Simulation summary

formula  space group  theory  density of states at the Fermi level [per eV per atom]
LaNi5P2  Immm  DFT (r2SCAN)  0.71
Pr3Sn5  Cmcm  DFT (r2SCAN)  0.64
LiAgRhF6  P-31c  DFT (r2SCAN)  0.38
SrRu2As2  I4/mmm  DFT (r2SCAN)  0.33
CrAl14  P42/mnm  DFT (r2SCAN)  0.41
SrMn3P2  C2/m  DFT (r2SCAN)  0.32
Ba2RuOsO6  R-3m  DFT (r2SCAN)  0.25
Ta2Mn5AlB2  P4/mbm  DFT (r2SCAN)  0.37
SrMgAu2Ge  Imm2  DFT (r2SCAN)  0.45
Mg4Cu2Ga5  P2/m  DFT (r2SCAN)  0.29
Y3Au2Zn2Si4  Immm  DFT (r2SCAN)  0.32
Ca2Rh3P3  Pmmn  DFT (r2SCAN)  0.30